First-principles data

Compound	Space group	System	Functional	Minimum Ru–Al interatomic distance in charge state +2 [Å]	Minimum Ru–Al interatomic distance in charge state +1 [Å]	Minimum Ru–Al interatomic distance in charge state 0 [Å]
cubic ordered In0.75Al0.25As	P-43m	ruthenium at an interstitial site (Ru_i), an ordered alloy	DD-RSH-CAM	2.58	2.52	2.45